Computed values

surface reaction SiH₂CH₃(a) → CH₃(a) + SiH₂(a) on Si-terminated MnP-structured RhSi(011) (axes b < a < c) by harmonic transition-state theory on r²SCAN+rVV10//rev-vdW-DF2 (remark: the same calculation in rev-vdW-DF2 missed its lab check on barriers) → log10 of the forward rate constant in s⁻¹ (200 °C) 4.5, log10 of the forward rate constant in s⁻¹ (300 °C) 6.0, log10 of the forward rate constant in s⁻¹ (400 °C) 7.0, log10 of the backward rate constant in s⁻¹ (300 °C, per site at unit coverages) 4.4
unsupported monoclinic θ-Al₂O₃(100) film (C2/m, 6 cation layers), indexed on a 11.8 × 2.9 × 5.6 Å cell, 2×1 cell, with 2 × (O replaced by 2 F) on each face per 33 Å² cell by r²SCAN+rVV10 (remark: not checked against measurements) → surface energy (mean of both faces, relative to the crystal and free HF and H2O at 0 K) 0.1 J/m², energy relative to the bulk α (corundum, R-3c) phase and free HF and H2O at 0 K 97.9 meV per cation, energy of the crystal that it was cut from relative to the bulk α (corundum, R-3c) phase 76.9 meV per cation, energy change from the bare film (per O replaced by 2 F, taking up HF and giving off H2O, negative if favorable) -0.889 eV, magnitude of the difference between its faces' vacuum levels 0.00 eV, change in ionisation energy from the bare film (from the bulk band edge, mean of both faces) 1.87 eV
one Al atom on suspended single-layer 1H-TaS₂ with one O substituting for S on the upper side by RPBE on rev-vdW-DF2 geometries (remark: the same calculation in r2SCAN+rVV10 missed its lab check) → binding energy (at its deepest site, against the free atom, positive if bound) 3.05 eV, energy relative to the free atom (at the transition state for passing through) -0.36 eV, energy relative to an adatom on the pristine sheet (at its deepest site) -0.14 eV, energy relative to an adatom on the pristine sheet (at the transition state for passing through) 2.54 eV
substitutional Gd_Hf defect at the (010) 180° domain wall of Pca2_1 Hf₀.₅Zr₀.₅O₂, with the tetragonal pattern kept and the polar layers in register, cations ordered in planes that alternate along c, charge -1, defect at (0, 0, 0) of the non-polar parent's cell, one defect per 53 Å² of wall by r²SCAN+rVV10 → shortest bond of Gd (at its best place at the wall) 2.23 Å, Bader charge of Gd (at its best place at the wall) 2.21 e, shortest bond of Gd (in its preferred domain) 2.18 Å, Bader charge of Gd (in its preferred domain) 2.20 e
titanium-doped, cation-deficient Al₀.₆₇Sc₀.₃₃N, hexagonal BN-like polymorph with planarity enforced, 18.8% dopant and 6.25% compensating vacancies on cation sites, stress-free, one quasi-random Al20Sc16Ti9N48 cell by r²SCAN+rVV10 (remark: not checked against measurements) → energy relative to the wurtzite phase 9.0 meV per formula unit
Si₂H₆* dissociation to 2 SiH₃* on Ru(0001) pre-covered with 11.8 Si atoms/nm², 1.02 nm² cell by harmonic transition-state theory on RPBE//rev-vdW-DF2 (remark: the layer has a lower arrangement that the search missed; a lower path, on which other bonds change too, may exist; the reactant is unbound in this method, so this means little) → log10 of the forward rate constant in s⁻¹ (200 °C) 1.8, log10 of the forward rate constant in s⁻¹ (300 °C) 3.5, log10 of the forward rate constant in s⁻¹ (400 °C) 4.6
gaseous CaMe, name: methylcalcium by CCSD(T)//ωB97X-D3(BJ) (remark: not checked against measurements) → vertical ionization energy 5.52 eV, adiabatic ionization energy 5.51 eV, vertical electron affinity 0.95 eV, adiabatic electron affinity 0.99 eV, anion vertical detachment energy 0.98 eV
H⁻ + PH(NCO) dissociation channel of the weakly bound gas-phase adduct PH₂(NCO)⁻ by ωB97M-V//ωB97X-D3(BJ) (remark: not checked against measurements) → dissociation energy at 0 K 2.70 eV
isolated neutral H–W diatomic system, lowest electronic state found, positive if the W end is positive by scalar-relativistic r²SCAN → dipole moment (0.3 Å apart) 0.39 D, dipole moment (0.35 Å apart) 0.41 D, dipole moment (0.4 Å apart) 0.33 D, dipole moment (0.45 Å apart) 0.12 D, dipole moment (0.5 Å apart) -0.03 D, dipole moment (0.6 Å apart) 0.09 D
tungsten, nitrogen at an interstitial site (Nᵢ), in the lowest form on its migration path by GGA-PBEsol (remark: this method missed its lab check) → lowest principal value of the elastic dipole (positive if it expands the crystal) 7.7 eV, middle principal value of the elastic dipole (positive if it expands the crystal) 7.7 eV, highest principal value of the elastic dipole (positive if it expands the crystal) 29.4 eV
the gas-phase insertion SiH2Cl2 + SiCl2 → SiH2ClSiCl3 by ωB97X-D3(BJ) → Si-Cl distance (reacting bond in the first reactant) 2.04 Å, Si-Cl Mayer bond order (reacting bond in the first reactant) 1.18, Hirshfeld charge on the Si in the first reactant 0.35 e
gaseous Co(NH2NH)Cp by ωB97M-V//ωB97X-D3(BJ) → energy of the quartet relative to the doublet 14.5 kJ/mol